Simulation summary

With DFT-LDA, we obtain for In substituting for Mo (site 3 of 3) in Mo3ReS8 (Pmm2) (1 in 6) (remark: doubtful: it includes the strain energy of another functional's geometry) a substitution energy E_sub of 5.42 eV.
With r2SCAN+rVV10, we obtain for Ca2Sn(001) surface (Pnma) (19.2 Å thin film) a work function φ of 3.37 eV.
With HSE06@PBE, we obtain for a 2D sheet of WSTe (R3m) (2-layer) a theoretical smallest direct gap of 1.070 eV.
With PET-OMAD-S (machine-learned potential), we obtain for GeSi3(110) surface (Pmn2_1) (hydrogen-terminated film, 10.4 Å thick) a γ (relative to bulk and molecular H2) of 0.254 J m⁻².
Calculations on C substituting for N (site 2 of 6) in ScAlN2 (P3m1) (1 in 18) with hybrid DFT (HSE06) yield a theoretical maximum gap around the Fermi energy of 2.203 eV, a theoretical E_LUMO − E_HOMO of 0.000 eV, a net spin magnetisation per cell of 1 Bohr magnetons and a maximum local spin moment of 0.399 Bohr magnetons.
Calculations on a 2D sheet of MoSeTe (P6_3mc) (1-layer-thick film) with DFT-LDA yield an energy of cleavage of 0.28 J m⁻².
With DFT-LDA, we obtain for a neutral Si vacancy (VSi) (next to 4 Ge) in Ge5Si2C (P3m1) (biaxial ε∥ = -0.5%, (0001) plane in the ordered lattice's basis, cell size 32 atoms) an average outward displacement of the defect's nearest neighbors of -0.347 Å and a greatest distance moved by any host atom of 0.517 Å.
Calculations on a neutral C vacancy (VC) (site 1 of 3) in Ta4C3 (R3m) (cell size N_atoms = 28) with DFT (PBE) yield a density of states N(E) averaged over approximately EF ± 0.4 eV of 0.411 states/eV per atom.